Computed values

Mg3Fe2O5 (P-1)
functional: r2SCAN+U
24 component of the elastic stiffness tensor in Voigt notation: 2.6 GPa
25 component of the elastic stiffness tensor in Voigt notation: 1.9 GPa
26 component of the elastic stiffness tensor in Voigt notation: -4.0 GPa
34 component of the elastic stiffness tensor in Voigt notation: 14.0 GPa
35 component of the elastic stiffness tensor in Voigt notation: 12.4 GPa
36 component of the elastic stiffness tensor in Voigt notation: 1.6 GPa

CaNi2As2 (P4/nmm)
functional: DFT-r2SCAN
L*: 73
colour parameter a*: 3
b* coordinate in CIELAB colour space: 18
C*: 19

Mg4Pd5Bi (P4/mmm)
functional: DFT-r2SCAN
hyperbolic window width: 0.00 eV
interband ε_2 averaged over 800–2500 nm: 31

Fr2RbBr3 (P-3m1)
functional: r2SCAN+rVV10 shifted to the HSE06 gap
long-wavelength refractive index: 1.64
ε_inf: 2.69
refractive index at a wavelength of 589 nm: 1.67
static electronic birefringence: 0.003
birefringence at a wavelength of 589 nm: 0.004
Abbe value: 37

CaSiP2 (I-42d)
functional: r2SCAN shifted to the HSE06 gap
calculated energy difference ΔE (absorption onset minus band gap): 0.76 eV
threshold energy for direct absorption of 10 per micrometer: 3.08 eV
direct contribution to the absorption coefficient at 589 nm: 0.00 per μm
theoretical maximum power conversion efficiency of a 0.5 μm thick solar cell from direct absorption: 5.7 %

LiAc4AuO8 (Cmmm)
functional: DFT-r2SCAN
distance to the convex hull: 0.0 meV per atom
cohesive energy E_c: 5.91 eV/atom
calculated density: 9.06 g/cm^3
formation enthalpy with spin-orbit coupling: -2.930 eV/atom

K3Sc2NpTe6 (C2/m)
functional: r2SCAN+rVV10
hole effective mass along b: 0.71 m₀
effective hole mass along a direction 2° from the a axis: 0.79 m₀
effective mass of holes at 2° to the ab-plane normal: 6.7 m₀

KBaAmWO6 (F-43m)
functional: DFT-r2SCAN
absolute local spin moment on Am including SOC: 5.08 Bohr magnetons
net spin magnetic moment including spin–orbit interaction: 5.81 μB per formula unit

C4H2O4Pb (P21/c)
functional: r2SCAN+rVV10
electron effective mass along the b axis: 2.1 m₀
effective mass of electrons along the crystallographic c axis: 2.1 m₀
electron effective mass perpendicular to the bc plane: 18 m₀

MgMn3TiO8 (Cm)
functional: r2SCAN+U
pressure coefficient of the band gap dE_g/dP: -8.6 meV/GPa
calculated hydrostatic deformation potential of the gap (dE_g/dlnV): 1.12 eV
calculated V(∂E_g^dir/∂V): 0.62 eV
normalized volume derivative of the magnetic moment, (V/M)(dM/dV): 0.28
hydrostatic bulk modulus: 131 GPa

C5H8N6O (P-1)
functional: r2SCAN+rVV10
pressure coefficient of the band gap dE_g/dP: -63.8 meV/GPa
calculated hydrostatic deformation potential of the gap (dE_g/dlnV): 0.91 eV
calculated V(∂E_g^dir/∂V): 0.30 eV
hydrostatic bulk modulus: 14.2 GPa

CsP3O8 (P-3)
functional: DFT-r2SCAN
V_zz at the Cs nucleus: 1.62 ×10²¹ V/m²
asymmetry parameter of the electric field gradient at Cs: 0.00
absolute value of the nuclear quadrupole coupling constant of cesium: 0.134 MHz
highest-frequency Cs NQR line: 0.029 MHz

NaAuS2 (P21/c)
functional: DFT-r2SCAN
distance to the convex hull: 0.0 meV per atom
cohesive energy E_c: 3.23 eV/atom
calculated density: 5.53 g/cm^3
formation enthalpy with spin-orbit coupling: -0.640 eV/atom

Sr3Cu2O4Cl2 (I4/mmm)
functional: DFT-r2SCAN
⟨μ_spin(Cu)⟩ including induced moments: 0.59 Bohr magnetons

Ba2PtAuZn (P21/m)
functional: DFT-r2SCAN
3d-projected electron count per Zn site in the occupied bands: 10
occupied Zn 3d band center relative to the Fermi level: -7.43 eV

SrMnAl11 (C2/m)
functional: DFT-r2SCAN
44 component of the elastic stiffness tensor in Voigt notation: 51.5 GPa
55 component of the elastic stiffness tensor in Voigt notation: 42.4 GPa
66 component of the elastic stiffness tensor in Voigt notation: 49.5 GPa
15 component of the elastic stiffness tensor in Voigt notation: 0.1 GPa
25 component of the elastic stiffness tensor in Voigt notation: -7.5 GPa
35 component of the elastic stiffness tensor in Voigt notation: 3.8 GPa